DFT results

When the CH₂NCH–NiSi(010) adsorption system (nickel/silicon surface termination, Miller indices in the b < a < c setting) is calculated with RPBE//rev-vdW-DF2 (remark: the same calculation in rev-vdW-DF2 missed its lab check), the formation energy (against CH4(g), NH3(g) and H2(g)) is 3.02 eV.

We ran RPBE//r²SCAN+rVV10 on the reaction GeCl2(g) → GeCl2* (addition to dangling bonds; the Ge atom bridges the two sites) at two neighbouring rebonded atoms at a step's foot (bare Si and bare Si) on clean Si(001)-(2×1) with rebonded SB steps (4.73 nm² simulation cell) (remark: not checked against measurements; a structure isn't fully relaxed; its electronic state is in doubt; the steps were kept buckled, though a level form with spins is lower in some methods) and found that its reaction energy (from the separated reactants to the product) is -1.39 eV.

We ran r²SCAN+rVV10 on the N adatom on GaN(0001) with 3/4 of the top-layer Ga atoms capped by NH₂ and 1/4 by NH₃ (adsorbate loading of 0.95 per nm²) (remark: the slab has an unscreened polarization field; at best metastable, as a reacted form is lower in r2SCAN+rVV10) and found that its deformation energy of the surface is 0.00 eV, its interaction energy of the deformed adsorbate and surface is -0.10 eV, its nonlocal dispersion term of the adsorption energy is -0.06 eV and its zero-point energy change on adsorption is 0.01 eV.

When one Y atom on free-standing graphene with a divacancy (where it lands) is calculated with r²SCAN+rVV10, the Bader charge of Y is 1.79 e, the Hirshfeld moment of Y is 0.10 μB, the net spin moment is 1 μB and the shortest Y-C distance is 2.25 Å.

When the gas-phase dissociation Hf(MeCp)Me(OMe) → Hf(MeCp)Me + OCH3 is calculated with PBE0-D3(BJ)//ωB97X-D3(BJ) (remark: not checked against measurements), the bond dissociation energy at 0 K is 5.13 eV.

We ran B2GP-PLYP-D3(BJ)//ωB97X-D3(BJ) on F-atom loss on electron ionization of gaseous GaFBr₂ (products: GaBr₂⁺ + F + 2 e⁻) (remark: not checked against measurements) and found that its thermochemical threshold energy at 0 K is 12.88 eV.

We ran RPBE//rev-vdW-DF2 on CO(ads) on HfN(100), mixed Hf–N termination (periodic surface cell of 1.03 square nanometres) (remark: not checked against measurements; the surface itself rearranges; at best metastable in rev-vdW-DF2; a forced packing, past saturation; the program warned about an electronic state) and found that its mean adsorption energy per adsorbate (negative if bound) (15.6 per nm²) is 0.02 eV.

We ran r²SCAN+rVV10//rev-vdW-DF2 on *HCN → *CH + *N on CoSi₂(111) (Si-terminated) (remark: the same calculation in rev-vdW-DF2 missed its lab check) and found that its activation barrier from the adsorbed reactant is 2.37 eV and its energy of the transition state relative to the gas-phase reactant is 0.75 eV.

We ran r²SCAN+rVV10 on silicon at the coincidence interface joining Rh(111) to a graphene bilayer (most stable site, one solute atom per 0.81 nm², matched at 13:16 surface cells, rotated by 13.9°, graphene strained by -1.6% and -1.6%) (remark: an idealized interface, with no sites tried inside the graphene) and found that its shortest Si-Rh distance from the solute is 2.50 Å, its Bader charge of the Si solute is 0.56 e, its Hirshfeld magnetic moment of the Si solute is 0.00 μB and its Voronoi volume of the Si solute is 15.6 Å³.

We ran r²SCAN-D4/SMD//B3LYP-D4 on the aqueous cleavage of the Ga-P bond of GaCl2(H2O)-PH2 (a cluster model of GaP) by H3PO4 (3 further explicit waters, etchant at 1 mol/L, a path on which the metal first binds the new group) (remark: this method missed its lab check; includes the metal's uptake of water; the metal may hold too few waters) and found that its Gibbs energy of the reactant complex relative to the separated reactants (25 °C) is -0.3 kJ/mol, its Gibbs energy of the first transition state relative to the separated reactants (Ga-O forms, 25 °C) is 34.3 kJ/mol, its Gibbs energy of the first intermediate relative to the separated reactants (with the bond whole and a new group other than water on the metal, 25 °C) is -24.6 kJ/mol, its Gibbs energy of the second transition state relative to the separated reactants (2 H transfers, 25 °C) is 11.2 kJ/mol, its Gibbs energy of the second intermediate relative to the separated reactants (with the bond whole and a new group other than water on the metal, 25 °C) is -15.4 kJ/mol and its Gibbs energy of the third transition state relative to the separated reactants (Ga-P breaks, 25 °C) is 0.5 kJ/mol.

We ran rev-vdW-DF2 on the band of the O-H stretch of OH bonded to Hf (the 3rd highest in wavenumber of 3 such; one mode per cell) at the reacting site before the step Hf-O-H* + ZrCl4 → Hf-O-ZrCl3* + HCl (earlier: HfCl4 binds at O-H and loses Cl as HCl, then H2O replaces the grafted group's Cl with OH, releasing HCl (three times)) on α-cristobalite SiO₂(101) surface with 4.9 single silanol groups per nm² (slab model with a cell area of 1.6 nm²) and found that its mean length of the stretching bonds is 0.973 Å.

We ran ωB97M-V/SMD//B3LYP-D4 with 12 explicit outer waters on the aqueous-phase ligand substitution step [MoO₄]²⁻ + C₃H₆O₃ ⇄ [MoO₃(C₃H₄O₃)]²⁻ + H₂O (ligand, in any protonation state: L-lactate) (remark: not checked against measurements, and ωB97M-V/SMD's mean absolute error on binding constants is 1.8 log units) and found that its log10 of the equilibrium constant at 25 °C is 4.4 and its standard Gibbs energy of reaction at 25 °C is -25.0 kJ/mol.

When the complex formed by a F atom occupying an O lattice site and a C atom occupying an Al lattice site (F_O–C_Al) in alpha-Al₂O₃ (space group R3̄c) (charge +2, atom: C with 3 O at 1.30 to 1.31 Å, part of the defect) is calculated with PBEsol ΔSCF on r²SCAN geometries (remark: such values missed their lab check; less sure, as charge may have moved towards the hole), the core-level C 1s binding-energy shift (relative to C on Al's site at charge +1) is 0.36 eV.

When MoPt2-type WPt₂ (r²SCAN geometry, a < b < c setting) is calculated with r²SCAN + Boltzmann transport with a constant mean free path (remark: this method missed its lab check; so anisotropic that a polycrystal's value can lie far from the mean), the ordinary weak-field Hall coefficient at 295 K (negative if electron-like) (field along a) is 2.38 ×10⁻¹⁰ m³/C, the ordinary weak-field Hall coefficient at 295 K (negative if electron-like) (field along b) is 0.108 ×10⁻¹⁰ m³/C, the ordinary weak-field Hall coefficient at 295 K (negative if electron-like) (field along c) is 1.59 ×10⁻¹⁰ m³/C and the ordinary weak-field Hall coefficient at 295 K (negative if electron-like) (averaged over directions) is 1.36 ×10⁻¹⁰ m³/C.

When perovskite-phase CaTiO₃ (Pm phase, (001) thin film with -1% in-plane biaxial strain) is calculated with r²SCAN+rVV10 (remark: not checked against measurements), the calculated band gap is 2.91 eV.

When SiCl adspecies on the Si termination of C54 TiSi₂(111) is calculated with rev-vdW-DF2, the net Bader charge on the adsorbate is -0.38 e, the work function change on adsorption (one adsorbate per 1.36 nm²) is 0.12 eV and the highest harmonic wavenumber of the adsorbate is 516 cm-1.